Calculated properties

Ba₂La₂S₃Te [Cm]; r2SCAN meta-GGA; average nearest-neighbor distance around Te (CN = 6) 3.283 Å; average nearest-neighbor distance around S (CN = 6) 3.103 Å
Au9InSb2 [P-3m1]; DFT (PBEsol); volume 19 Å3/atom